DFT results

InGa3AsSb3 (Cm), neutral Ga-site vacancy (next to 3 As, 1 Ga, 1 In and 1 Sb), 32-atom supercell, referenced to the pure elements by HSE06 (remark: doubtful: it includes the strain energy of another functional's geometry) → ΔE_f 0.24 eV
Sc2InAlN4 (P4/mmm) by PBEsol → directionally averaged hole effective mass (harmonic mean) 0.290 mₑ, Voigt–Reuss–Hill shear modulus 139.2 GPa, E_VRH 339.2 GPa, C11 418.2 GPa, C12 74.41 GPa
BaRu2BP (I4mm), (100) surface plane, 4.0-Å-thick slab by r2SCAN → work function Φ 4.32 eV
Ga5PSb4 (Imm2) by PBEsol → min. optical phonon freq. at Γ (imag. as negative) 46.30 cm^-1
Nb14WFe (P4/mmm), neutral Fe on the Nb site (site 1 of 5), calculated in a cell of 32 atoms by PBEsol → average DOS within approximately ±0.4 eV of the Fermi level 1.076 states/eV per atom
L12 ScIr3, neutral Sc on the Ir site, calculated in a cell of 32 atoms by PBEsol → average DOS within approximately ±0.4 eV of the Fermi level 0.904 states/eV per atom
A15 Nb3Si (Pm-3n), Sb on the Si site, 1/8 substitution by optB88-vdW → average DOS within approximately ±0.4 eV of the Fermi level 1.071 states/eV per atom
La2GdAl3F18 (Immm) by HISS (remark: doubtful: it includes the strain energy of another functional's geometry) → LaAlF6–GdAlF6 mixing energy (Fm-3m endmembers as reference) 2.698 meV per atom
Cu2AlBSe4 (I-4) by r2SCAN → lattice parameter along the a axis 5.426 Å, unit-cell edge length c 10.44 Å
RuI3 (P63/mcm), neutral I on the Ru site, 24-atom host supercell, I-rich regime by LDA (remark: doubtful: it includes the strain energy of another functional's geometry) → ΔE_f -1.13 eV
Ca8As5P (I-4), neutral Ca vacancy (site 1 of 2), 28-atom cell by PBEsol → average DOS within approximately ±0.4 eV of the Fermi level 0.477 states/eV per atom
MgCu2SnSe4 (Pmn21), Cd on the Cu site, 1/8 substitution by HSE06 (remark: doubtful) → theoretical largest gap near E_F 0.899 eV
MnP-type FeAs by HSEsol (remark: not the ground state) → average DOS within approximately ±0.2 eV of the Fermi level 0.353 states/eV per atom, spin polarization around the Fermi energy -10.71 %, max. atomic spin moment m_s 2.223 Bohr magnetons [observed: ordered moment 0.5 μB (MnP type, for Fe, double-helical spin order)]
MgNiO2 (Pmmm), N substituting for O (next to 4 Mg and 2 Ni), 1 in 24 by r2SCAN+rVV10 → net spin magnetization integrated over the cell 1 Bohr magnetons, max. atomic spin moment m_s 1.665 Bohr magnetons
WMoS4 (Cmm2), ultrathin sheet, 2 monolayers by HSEsol → IP 5.89 eV
TaNb2W2Mo, (100)-cut slab, approximately 10 Å thick, indexed in the ordered unit cell, with Ti on the outermost Mo sites by PBEsol → average DOS within approximately ±0.2 eV of the Fermi level 1.228 states/eV per atom
CaTi2O4 (Cmcm), Sc on the Ca site, 1/6 substitution by r2SCAN+D3(BJ)-ATM → energy of substitution 0.51 eV
LiScPdSn (F-43m), (110) surface plane, 4.6-Å-thick slab by MGGAC → IP 2.97 eV
CaRh2Si2 (I4/mmm), Ga on the Si site, 1/10 substitution by PET-MAD-S 1.6 (machine-learned potential) → energy of substitution 0.50 eV
HgZn2S2Se (R3m), (11-20) surface plane, 3.9-Å-thick slab by r2SCAN → surface energy 0.23 J/m²
La6AgGa (I4/mmm), (100) surface plane, 13.3-Å-thick slab by r2SCAN → average DOS within approximately ±0.2 eV of the Fermi level 1.002 states/eV per atom
PuBi (Fm-3m), W on the Pu site, 1/16 substitution by LDA (remark: doubtful: it includes the strain energy of another functional's geometry) → energy of substitution 3.93 eV
TaNb2CrN2 (P4/nmm), (100) surface plane, 6.1-Å-thick slab by MACE-MPA-0 (machine-learned potential) → surface energy 2.27 J/m²
Cs3NaLa2Ru2O12 (P-4m2) by r2SCAN → cell volume per atom 15.9 Å³ per atom
Ti2SnN, (11-20)-cut slab, approximately 8 Å thick, indexed in the ordered unit cell, with Ge on the outermost Sn sites by r2SCAN → average DOS within approximately ±0.2 eV of the Fermi level 0.557 states/eV per atom, spin polarization around the Fermi energy -1.53 %, max. atomic spin moment m_s 0.267 Bohr magnetons
LaYPS (R3m), (11-20) surface plane, 6.1-Å-thick slab by r2SCAN+D3(BJ)+SOC (remark: doubtful: it includes the strain energy of another functional's geometry) → surface energy 1.50 J/m²
CaMg6Cu6 (C2/m), Zn on the Cu site (site 2 of 2), 1/12 substitution by r2SCAN → average DOS within approximately ±0.4 eV of the Fermi level 0.381 states/eV per atom
Zr2PdGa (P4/mmm), (110) surface plane, 8.5-Å-thick slab by r2SCAN → average DOS within approximately ±0.2 eV of the Fermi level 0.993 states/eV per atom
MnCoFe2Pt4Pd2Ni2 (Pm) by OFR2 → net spin moment 1.21 μB/atom
Nb2VSe4 (C2/m), (010) surface plane, 6.9-Å-thick slab by LDA (remark: not the ground state) → average DOS within approximately ±0.2 eV of the Fermi level 0.595 states/eV per atom, spin polarization around the Fermi energy 62.12 %, max. atomic spin moment m_s 2.593 Bohr magnetons
Cs2MgI4 (I4/mmm) by WC → cell volume per atom 44.8 Å³ per atom
TbSeO3Cl (Pnma), (010) surface, 7.0 Å film by HSE06 → theoretical E_g 5.82 eV